Calculated properties

With r2SCAN, we obtain for an In atom (bonded to 5 O; 2.79 Å from the defect) at interstitial H (charge -1; as H on metal; nearest metals In at 1.9 Å, In at 2.1 Å, In at 2.8 Å, In at 2.8 Å and Zn at 2.9 Å) in InGaZnO₄ in a low-density amorphous state at 4.75 g/cm³ (remark: not checked against measurements; a learned potential made the glass; the structure isn't a minimum in HSE06; usually not the lowest form at this charge; without the cell's charged background, about 0.2 eV higher per unit of positive charge; with the core hole its sign may differ) an initial-state In 1s core-level binding energy shift relative to the In average in the defect-free film of -0.33 eV and an initial-state indium 1s core-electron binding energy minus that of the same atom without the defect of -0.17 eV.